First-principles data

Ba3BiO in R-3m by HSE06 → density of states within about 0.4 eV of the Fermi energy 0.488 states/eV per atom
Sn4Zn4Te7Se in Cm by rev-vdW-DF2 → ρ_calc 5.747 g/cc, mean NN distance 2.812 angstrom, a 8.923 angstrom, b-axis lattice constant 8.779 angstrom, cell length c 12.61 angstrom, β angle of the conventional unit cell 90.06 degrees
ordered Cd0.75Hg0.25Se0.5Te0.5 in Pm, Sb(Se) defect (next to 3 Cd and 1 Hg), 1 of 8 replaced by MACE-MPA-0 (machine-learned potential) → substitutional energy 1.3 eV
KAgZrF6 in P312, neutral Ag interstitial, 27-atom cell by LDA (remark: doubtful) → M_tot per cell 0.472 Bohr magnetons, largest single-site spin moment (m_max) 0.186 Bohr magnetons
ordered Mg0.25Hg0.75Se in P-43m, I(Se) defect, 1 of 16 replaced by HSE06 (remark: doubtful: it includes the strain energy of another functional's geometry) → substitutional energy 0.7 eV
K3CrO8 in I-42m, V(K) (q = 0) defect (8-fold site), relative to the pure elements, supercell of 24 atoms by r²SCAN → formation enthalpy 3.9 eV
trirutile Ta2VO6, S(O) defect (site 2 of 2), 1 of 24 replaced by HISS (remark: not the ground state) → calculated largest Eg near the Fermi energy 2.185 eV, calculated energy gap between occupied and unoccupied states 2.185 eV, M_tot per cell 12 Bohr magnetons, largest single-site spin moment (m_max) 2.450 Bohr magnetons
W6IrCo in Pm-3, V(Co) (q = 0) defect, relative to the pure elements, supercell of 32 atoms by r²SCAN → formation enthalpy 3.0 eV
Pb6Cd2SeTe7 in Pm, neutral Te-on-Pb antisite (site 5 of 6), 32-atom cell, from the pure elements by r²SCAN → formation enthalpy 1.7 eV
CaRhNiSi2 in I-4m2, O(i) (q = 0) defect, 25-atom host supercell by TASK → density of states within about 0.4 eV of the Fermi energy 0.447 states/eV per atom
Hf4Co2Ni2SiGe7 in Cm by SevenNet-l3i5 (machine-learned potential) → ΔHf -0.4 eV per atom
Ag5Al3, thin film exposing the (100) face, thickness ≈ 9 Å, indexed as {103} in the underlying tetragonal cell, Au substituted for the outermost Ag by HSE12 → calculated VBM–CBM gap 0.0 eV
Y8GeAs3Te3 in R-3m, V(Y) (q = 0) defect (6-fold site), relative to the pure elements, supercell of 30 atoms by PBEsol → formation enthalpy 3.1 eV
La2Y4Sn3O2 in I4/mmm by MACE-MPA-0 (machine-learned potential) → mean atomic volume 26 A^3/atom
Hf7ZrC2N2 in C2 by r²SCAN → calculated VBM–CBM gap 0.0 eV
HfFeIr2CoNiGa2 in I212121 by r²SCAN → density of states within about 0.4 eV of the Fermi energy 0.452 states/eV per atom, spin polarization P close to the Fermi level -6.55 %, largest single-site spin moment (m_max) 2.961 Bohr magnetons
Pt12SiGe3 in Cm by PET-OMat-S (machine-learned potential) → K0 190 GPa
ordered Hf1.5Zr0.5SnS2Se4 in Cm by r2SCAN+D3(BJ) (remark: doubtful) → conduction-band effective mass 0.47 m_0
ordered Ta0.75Nb0.25W2 in P3m1, Mn(Ta) defect (next to 3 Nb and 5 W), 1 of 12 replaced by r²SCAN → density of states within about 0.4 eV of the Fermi energy 0.443 states/eV per atom
CdGeO3 perovskite in Pnma, Bi substituting for Ge, 1 in 8 by LDA (remark: doubtful: the moment doesn't fit the electron count, so bands are partly filled on this k-mesh) → M_tot per cell 0.773 Bohr magnetons, largest single-site spin moment (m_max) 0.140 Bohr magnetons
PtAl4Ge in P4/mmm by r2SCAN+SOC → density of states within about 0.2 eV of the Fermi energy 0.198 states/eV per atom
ordered CdSe0.125Te0.875 in Fmm2 by DD-RSH-CAM → calculated largest Eg near the Fermi energy 1.515 eV, calculated energy gap between occupied and unoccupied states 1.515 eV
In8Ga in I4/mmm by PBEsol (remark: doubtful) → density of states within about 0.4 eV of the Fermi energy 0.399 states/eV per atom
Sr4SbBr5 (010) in C2/m, 4.6 Å thick film by HSE06 → E_vac − E_CBM 2.4 eV